First-principles data

PBEsol ΔSCF on r2SCAN+rVV10 geometries predicts that a surface Hf atom (bonded to 4 F and 4 O; 2.3 Å below the adsorbate-free surface's top heavy atom; one of 4 alike) beside intact adsorbed NMe3 on fluorinated (-111) face of monoclinic-phase HfO2 carrying 18.3 fluorine atoms per square nanometer (areal coverage of 0.76 per square nanometer) (remark: its lab check passed, but had no case like this; the surface is metastable, as it has a lower form; a bond of the surface opens; less sure for a transition metal in a compound) has a Hf 4f7/2 relative binding energy (substrate line set to zero) of 0.94 eV.
PBEsol ΔSCF on r2SCAN+rVV10 geometries gives a Hf atom (bonded to 4 Cl, and to O of the surface) of intact adsorbed HfCl4 on Si0.5Ge0.5(100), with OH on each dimer's Si and H on its Ge, on alternate sides of the row (coverage 0.82 per nm²) (remark: not checked against measurements; one random arrangement of the alloy; less sure, as electrons probably drifted into a level that the hole pulls down; less sure for a transition metal in a compound) a ΔBE(Hf 4f7/2) vs. gas-phase HfCl4 (reference Hf bonded to 4 Cl) of -2.08 eV.
PBEsol ΔSCF on r2SCAN+rVV10 geometries gives a Hf atom (bonded to 4 I, and to 2 O of the surface) of intact adsorbed HfI4 on hydroxyl-covered anatase TiO2(001) with a terminal OH density of 4.7 × 10¹⁴ cm⁻² (areal coverage of 0.78 per square nanometer) (remark: not checked against measurements; the real surface's full reconstruction is left out; less sure for a transition metal in a compound) a ΔBE(Hf 4f7/2) vs. gas-phase HfI4 (reference Hf bonded to 4 I) of -1.00 eV.
HSE06 ΔSCF on r2SCAN+rVV10 geometries gives a Hf atom (in C6H17HfN2S; bonded to 2 N and S, and to 2 O of the surface) of the adsorbed product of the step O-Hf(NEtMe)3* + H2S → O-Hf(NEtMe)2(SH)* + HNEtMe (earlier: Hf(NEtMe)4 binds at O-H and loses NEtMe as HNEtMe) on α-cristobalite SiO2(101) with 4.9 single silanols per nm² (coverage 0.61 per nm²) (remark: not checked against measurements; the product may have lower forms; less sure for a transition metal in a compound) a Hf 4f7/2 binding energy shift relative to Hf bonded to 4 N in gas-phase Hf(NEtMe)4 of 0.91 eV.